InAlAc<sub>2</sub>Te<sub>4</sub> (Pm) | LDA | harmonic mean of the directional hole effective masses: 0.254 m_0 | mixing energy relative to AcAlTe<sub>2</sub> and AcInTe<sub>2</sub> in the P21/m structure: 7.609 meV atom⁻¹
MgCs<sub>2</sub>BrClI<sub>2</sub> (Immm) | GGA-PBEsol | formation energy per atom: -1.7 eV atom⁻¹
TlKS<sub>5</sub> (Cm), at the lattice parameters of RbTlS<sub>5</sub> | r²SCAN | frequency of the lowest Γ-point optical mode (negative values denote imaginary frequencies): 39.70 cm-1 | mean clamped-ion dielectric constant: 4.444 | n<sub>avg</sub> (long-wavelength limit, mean over directions): 2.108
Sn<sub>2</sub>GaMgBa (I-4m2) | PET-MAD-S 1.6 (machine-learned potential) | frequency of the lowest Γ-point optical mode (negative values denote imaginary frequencies): 17.85 cm-1
monoclinic ordered PbGeSe0.5S0.5Te (Pm) | HSE | volumetric mass density: 6.671 g/cm3 | a: 7.570 Å | b: 4.239 Å | cell length c: 7.603 Å | lattice angle β of the conventional cell: 109.1 degrees | average distance from the Ge site to its 6 nearest neighbors: 2.969 Å
Nb2CrCu (Fm-3m) | r2SCAN+rVV10 | average DOS within approximately ±0.2 eV of the Fermi level: 0.794 states/eV per atom
CdCo2P2 (I4/mmm), +1.5% biaxial strain in the (100) plane | r2SCAN+SOC | average DOS within approximately ±0.2 eV of the Fermi level: 0.609 states/eV per atom | E<sub>strain</sub>: 4.563 meV atom⁻¹ | average in-plane normal stress (+ tensile, − compressive): 3.678 GPa
TiSc<sub>4</sub>O<sub>8</sub> (C2/m), (010) plane strained biaxially by +1.5% | DD-r2SCANH | theoretical direct gap E<sub>g</sub>,dir: 5.382 eV
RuCuZn2 (Fm-3m) | GGA-PBEsol | bulk modulus: 175 GPa
SnHgAs<sub>2</sub> (I-42d) | r²SCAN | Hill-averaged shear modulus G<sub>H</sub>: 25.54 GPa | Young's modulus (Voigt–Reuss–Hill average): 66.36 GPa | elastic tensor component C<sub>11</sub>: 76.69 GPa | elastic tensor component C<sub>12</sub>: 44.06 GPa | elastic tensor component C<sub>13</sub>: 44.66 GPa | elastic tensor component C<sub>33</sub>: 75.45 GPa
TaPd2Ni (P4/mmm), -3.6% biaxial strain in the (001) plane | GGA-PBEsol | frequency of the lowest Γ-point optical mode (negative values denote imaginary frequencies): 103.2 cm-1
GaInW<sub>2</sub>O<sub>8</sub> (Imm2) | r²SCAN | frequency of the lowest Γ-point optical mode (negative values denote imaginary frequencies): 88.85 cm-1